Simulation summary

## alpha-cristobalite SiO2 (101) surface, single silanol coverage 4.9 /nm², reaction O-Fe(iPr-amd)* + H2S → O-Fe(SH)* + HiPr-amd (co-reactant's ligand exchange; following O-H* + Fe(iPr-amd)2 → O-Fe(iPr-amd)* + HiPr-amd; the grafted Fe is bonded to one O and one OH of the surface; iPr-amd = N,N'-diisopropylacetamidinato), in-plane supercell area 1.63 nm²
rev-vdW-DF2//r²SCAN+rVV10 results
remark: not checked against measurements
adsorption energy before reaction (negative if bound): -0.60 eV
reaction energy (from the separated reactants to the separated products): 0.23 eV
reaction energy (from the separated reactants to the separated products, at the best site found): 0.12 eV
reaction energy (from the separated reactants to the adsorbed products, before desorption): -1.51 eV
desorption energy of the gaseous product: 1.74 eV

## nitrogen at a Σ3 (110) twist grain boundary in body-centered cubic tungsten, interstitial, 1.17 solute atoms/nm²
LAK + Landauer transport results
remark: the same calculation in r2SCAN missed its lab check on pure metals' clean boundaries; the functionals differ widely on the added resistance; may not be converged
specific resistance added to the clean boundary's: -0.43 fΩ m²
specific resistance: 1.64 fΩ m²
mean electron reflection probability: 53.4 %
Landauer conductance per area: 0.3255 ×10¹⁵ S/m²

## Al3Ir [P63/mmc], free-standing 1.16 nm thick (0001) film, 9 atomic layers, both faces Al-terminated and cut 1.32 Å above the next Al/Ir layer, 300 K, current along [11-20], by projection on atomic spheres
DFT-r2SCAN results
remark: magnetic here, unlike the bulk, perhaps spuriously
share of the ballistic conductance (layer 1 from the top, Al): 7.6 %
share of the ballistic conductance (layer 2 from the top, Al/Ir): 30.6 %
share of the ballistic conductance (layer 3 from the top, Al): 2.4 %
share of the ballistic conductance (layer 4 from the top, Al): 1.5 %
share of the ballistic conductance (layer 5 from the top, Al/Ir): 16.0 %

## adsorbate-free Ta (110) facet, surface Ta atom (bonded to H and 10 Ta, and to C and Al of the adsorbate; 0.1 Å above the adsorbate-free surface's top heavy atom) beside reacted AlMe3 (split into C2H5Al (on Ta), H (on Ta) and CH3 (on Ta)), surface concentration Γ = 0.81 nm⁻²
RPBE ΔSCF on r²SCAN+rVV10 geometries results
remark: its lab check passed, but had no case like this; other products may be lower
core-level Ta 4f7/2 binding energy (from the Fermi level, calibrated to one measured line): 22.23 eV
core-level Ta 4f7/2 binding-energy shift (relative to the substrate's own line): 0.66 eV

## amorphous HfO2 with a surface OH density of 6.7 nm⁻², reaction O-H* + AlMe2Cl → O-AlMeCl* + CH4 (first ligand exchange), A_cell = 1.19 nm²
rev-vdW-DF2//r²SCAN+rVV10 results
remark: r2SCAN+rVV10 missed its lab check on barriers; one patch of a glass that a learned potential made; other bonds change too
activation barrier (from the adsorbed state): 0.68 eV
transition-state energy (relative to the separated reactants): -1.33 eV
reverse barrier (from the adsorbed products): 1.93 eV

## wurtzite beryllium oxide [P6_3mc], K interstitial, chemical potentials referenced to the elemental phases
DFT-HSE06 results
remark: a lower state may be missing; not checked against measurements
formation energy with Fermi level in mid gap: 10.80 eV
most stable charge with Fermi level in mid gap: 1 e
formation energy with Fermi level at valence band top (charge +1): 6.02 eV
formation energy with Fermi level at valence band top (charge 0): 12.94 eV

## hydroxylated hexagonal La2O3(0001), with 10.0 OH per nm², C atom (bonded to 2 O and C, and to O of the surface) of intact adsorbed acetic acid, coverage 0.83 per nm²
PBEsol ΔSCF on r²SCAN+rVV10 geometries results
remark: not checked against measurements; one of several forms of this termination; the surface is metastable, as it has a lower form; at best metastable, as a reacted form is lower; a bond of the surface opens; a little less sure, as it converged slowly
core-level C 1s binding-energy shift (relative to C bonded to 2 O and C in gaseous AcOH): -2.68 eV

## unmodified (-111) face of monoclinic-phase ZrO2, ligand transfer O* + COF2 → O-COF* + F*, which hands F to a top Zr atom (originally bonded to 6 O), 1.33 nm² slab cell
r²SCAN+rVV10 results
remark: the ligand ends on another atom
F-Zr distance in the product between the atoms that were meant to bond: 4.32 Å
length of the new C-O bond in the product: 1.26 Å